r2SCAN gives Y4Pd3Ga16 [P4/mmm] a width of the hyperbolic range of photon energy of 0.00 eV, a chroma C* of 1, a lightness L* of 83, a redness a* of 1, a yellowness b* of 0.0 and a least plasma energy over polarisations of 2.45 eV.
r2SCAN+rVV10 gives GeNbTe6 [Pm] a width of the hyperbolic range of photon energy of 0.00 eV, a chroma C* of 0.0, a lightness L* of 74, a redness a* of 0.00, a yellowness b* of 0.0 and a least plasma energy over polarisations of 1.19 eV.
r2SCAN gives Ni3Fe7 [C2/m] a width of the hyperbolic range of photon energy of 0.00 eV, a chroma C* of 3, a lightness L* of 80, a redness a* of 0.00, a yellowness b* of 3 and a least plasma energy over polarisations of 6.13 eV.
r2SCAN predicts that Au7Rb2Cs [Amm2] has a width of the hyperbolic range of photon energy of 0.00 eV, a chroma C* of 11, a lightness L* of 66, a redness a* of 0.00, a yellowness b* of -11 and a least plasma energy over polarisations of 2.45 eV.